Simulation summary

| Compound | Case | Theory | Remark | Quadrupole coupling C_Q of ⁷¹Ga [MHz] | Field-gradient asymmetry η |
|---|---|---|---|---|---|
| non-crystalline InGaZnO4 | Ga atom (bonded to 6 O; to 5 O without the defect; 2.63 Å from the defect) at interstitial H (charge -1; as a hydroxyl; nearest metals Zn at 2.5 Å, Ga at 2.6 Å, Ga at 2.6 Å, Zn at 2.7 Å and In at 3.0 Å) | DFT (r2SCAN) | such values missed their lab check; a learned potential made the glass; it may ionize in a larger cell; metals trap two of the electrons, and in HSE06 such forms are almost never as stable as charge +1; includes a lasting rearrangement of the glass | 16.3 | 0.56 |